Calculations on YRuGa [Pnma] with r2SCAN meta-GGA yield a formation energy of -0.61 eV/atom. Calculations on Co3RuIr12 [P4/mmm] with r2SCAN meta-GGA yield a formation energy of 0.01 eV/atom. With r2SCAN meta-GGA, we obtain for CaMgTi2O6 [C2/c] a formation energy of -3.27 eV/atom. Calculations on RbAgInBr6 [C2] with r2SCAN+rVV10 yield a formation energy of -0.96 eV/atom. Calculations on HfZr3Bi2P2 [P3m1] with r2SCAN meta-GGA yield a formation energy of -1.07 eV/atom. Calculations on NiIrAu [P4/nmm] with r2SCAN meta-GGA yield a formation energy of 0.05 eV/atom. With r2SCAN+rVV10, we obtain for Nb3VTe8 [R-3m] a formation energy of -0.50 eV/atom. With r2SCAN meta-GGA, we obtain for Zr6RhCu5 [Cmmm] a formation energy of -0.23 eV/atom. With r2SCAN meta-GGA, we obtain for LiTa3Rh4Sb4 [I-42m] a formation energy of -0.65 eV/atom. With r2SCAN meta-GGA, we obtain for Ba3Gd2O5Br2 [I4/mmm] a formation energy of -3.14 eV/atom. With r2SCAN meta-GGA, we obtain for CaAu3Si2 [C2/m] a formation energy of -0.42 eV/atom. With r2SCAN meta-GGA, we obtain for LaScIr [P4/nmm] a formation energy of -0.77 eV/atom. With r2SCAN+rVV10, we obtain for ordered CsI0.5Br0.5 [R-3m] a formation energy of -1.89 eV/atom. Calculations on Nb3GaN [Cmcm] with r2SCAN meta-GGA yield a formation energy of -0.81 eV/atom. Calculations on CoNi14Pt [Amm2] with r2SCAN meta-GGA yield a formation energy of 0.00 eV/atom. With r2SCAN meta-GGA, we obtain for PaCuSi [P63/mmc] a formation energy of -0.47 eV/atom. With r2SCAN meta-GGA, we obtain for La2Y [R-3m] a formation energy of 0.05 eV/atom. Calculations on Mn5Rh6Si [Immm] with r2SCAN meta-GGA yield a formation energy of -0.57 eV/atom. Calculations on Sc4CuGa3 [R-3m] with r2SCAN meta-GGA yield a formation energy of -0.56 eV/atom. With r2SCAN meta-GGA, we obtain for FeRh2Ir [Cmmm] a formation energy of -0.12 eV/atom. With r2SCAN meta-GGA, we obtain for ScPd3Au4 [Immm] a formation energy of -0.48 eV/atom. Calculations on SrLaAuSe3 [P21/m] with r2SCAN+rVV10 yield a formation energy of -1.72 eV/atom. With r2SCAN meta-GGA, we obtain for KBaPaO4 [I4mm] a formation energy of -3.24 eV/atom. With r2SCAN meta-GGA, we obtain for Sc3Mg2Al [P4/mmm] a formation energy of -0.19 eV/atom. Calculations on Sc2PdAu [Fm-3m] with r2SCAN meta-GGA yield a formation energy of -0.88 eV/atom. Calculations on Si2H6S [Pbcn] with r2SCAN+rVV10 yield a formation energy of -0.14 eV/atom. With r2SCAN+rVV10, we obtain for RaLa2ZnS5 [I4/mcm] a formation energy of -2.19 eV/atom. Calculations on AuGa4Te7 [Pmn21] with r2SCAN+rVV10 yield a formation energy of -0.24 eV/atom. With r2SCAN+rVV10, we obtain for K2Sb2Se5 [P-1] a formation energy of -0.64 eV/atom. With r2SCAN+U, we obtain for Rb3MoF8 [Cmc21] a formation energy of -2.94 eV/atom. Calculations on K2Tl2PtO6 [C2/m] with r2SCAN meta-GGA yield a formation energy of -1.10 eV/atom. With r2SCAN meta-GGA, we obtain for CoIr [C2/m] a formation energy of 0.01 eV/atom.